Simulation summary

Within HSE06, Cu on Zn's site next to a vacancy of Zn in wurtzite ZnO in P63mc (charge 0, spin 3/2, about C1 symmetry, nucleus: Zn with 4 O at 1.94 to 2.00 Å, 5.63 Å from the atom with the most spin) (remark: sensitive to the k-mesh; the isotropic part lacks core polarization) is found to have an isotropic hyperfine coupling constant of ⁶⁷Zn of -5.99 MHz and a b(⁶⁷Zn) (hyperfine convention A∥ = a + 2b) of -0.55 MHz.

Within HSE06, Zn on Ga's site in InGaZnO4 in P2/m (Ga and Zn ordered in rows, charge +1, spin 1, about Cs symmetry, nucleus: Zn with 5 O at 1.93 to 2.18 Å, part of the defect, 2.07 Å from the atom with the most spin) (remark: the isotropic part lacks core polarization) is found to have an isotropic hyperfine coupling constant of ⁶⁷Zn of -13.2 MHz and a b(⁶⁷Zn) (hyperfine convention A∥ = a + 2b) of 0.48 MHz.